With r2SCAN+rVV10, we obtain for triclinic PdMo₇Se₁₆ (P1) a bulk modulus of 46 GPa. Calculations on orthorhombic Ta₆Nb₅Rh (Immm) with r²SCAN yield a bulk modulus of 199 GPa. With r²SCAN, we obtain for rhombohedral LiTbS₂ (R3̄m) a bulk modulus of 51 GPa. Calculations on Pd2S3 (Cmcm) with r2SCAN+rVV10 yield a bulk modulus of 38 GPa. Calculations on orthorhombic La₃CuSn₂ (Pnma) with r2SCAN+rVV10 yield a bulk modulus of 57 GPa. Calculations on cubic Co₇ZnSi₁₆ (Fm3̄m) with r²SCAN yield a bulk modulus of 182 GPa. Calculations on hexagonal Y₃SnN₂ (P6₃/mmc) with r2SCAN+rVV10 yield a bulk modulus of 119 GPa. With r²SCAN, we obtain for Y2Ni5Cu5 (Pmmm) a bulk modulus of 147 GPa.